Simulation summary

Compound, System, Method, Remark, Result
"Ge(001)-(2×1):H surface, apart from the reacting sites", "reaction Ge2H6(g) → GeH3* + GeH3* (dissociative adsorption; GeH3 goes to the Ge atom and GeH3 to the Si atom) at the two atoms of one dimer (bare Ge and bare Si), 2.56 nm² cell", transition-state theory on r2SCAN+rVV10, this method missed its lab check on barriers, "log10 r (r in s⁻¹ per free site), from the gas phase at 1 Torr and 300 °C -0.7; log10 r (r in s⁻¹ per free site), from the gas phase at 1 Torr and 400 °C -0.4; log10 r (r in s⁻¹ per free site), from the gas phase at 1 Torr and 500 °C -0.1; log10 of the rate constant in s⁻¹ from the adsorbed state at 300 °C 5.7; log10 of the rate constant in s⁻¹ from the adsorbed state at 400 °C 6.6; log10 of the rate constant in s⁻¹ from the adsorbed state at 500 °C 7.4"
otherwise H-covered Si(001)-2×1 with rebonded SB steps, "reaction Si2H6(g) → Si2H5* + H* (dissociative adsorption) at the two atoms of the upper terrace's last dimer (bare Si and bare Si), 4.73 nm² cell", transition-state theory on r2SCAN+rVV10, this method missed its lab check on barriers; a bare dimer is flat rather than buckled in some state, "log10 r (r in s⁻¹ per free site), from the gas phase at 1 Torr and 400 °C 2.8; log10 r (r in s⁻¹ per free site), from the gas phase at 1 Torr and 600 °C 2.5; log10 r (r in s⁻¹ per free site), from the gas phase at 1 Torr and 800 °C 2.4; log10 r (r in s⁻¹ per free site), from the gas phase at 1 Torr and 1000 °C 2.3; log10 of the rate constant in s⁻¹ from the adsorbed state at 400 °C 10.3; log10 of the rate constant in s⁻¹ from the adsorbed state at 600 °C 10.5"
α-cristobalite SiO2(101) with 4.9 single silanols per nm², "reaction O-H* + SiHCl3 → O-SiHCl2* + HCl (first ligand exchange), 1.63 nm² cell", transition-state theory on ωB97M-V//r2SCAN+rVV10 with a CCSD(T) cluster correction, r2SCAN+rVV10 missed its lab check on barriers, "log10 r (r in s⁻¹ per free site), from the gas phase at 1 Torr and 100 °C -5.7; log10 r (r in s⁻¹ per free site), from the gas phase at 1 Torr and 200 °C -4.4; log10 r (r in s⁻¹ per free site), from the gas phase at 1 Torr and 300 °C -3.5; log10 r (r in s⁻¹ per free site), from the gas phase at 1 Torr and 400 °C -2.9; log10 of the rate constant in s⁻¹ from the adsorbed state at 100 °C 0.1; log10 of the rate constant in s⁻¹ from the adsorbed state at 200 °C 2.4"